DFT results

ordered CsZnCl$_{1.5}$Br$_{1.5}$ (P$\bar{6}$m2, hexagonal) was studied in DFT (PBE) (remark: doubtful), where its harmonic mean of the directional hole effective masses equals 1.068 mₑ.
CuSnO3 (C2/m) was studied in LDA+U, where its maximum site-projected spin moment equals 0.647 μ_B.
Within DFT (PBE), Sc$_2$AsPO$_8$ (I$\bar{4}$m2, tetragonal) (uniaxial [100] strain of +3%, laterally clamped) is found to have a calculated smallest valence-to-conduction band gap at the same k-point of 3.778 eV.
Within SevenNet-0 (machine-learned potential), Ba2SbTaO6 (P4/mmm) is found to have a Hill shear modulus of 54.59 GPa, a VRH Young's modulus of 141.4 GPa, an elastic stiffness c11 of 246.4 GPa, an elastic stiffness c12 of 78.72 GPa, an elastic stiffness c13 of 59.73 GPa and an elastic stiffness c33 of 169.8 GPa.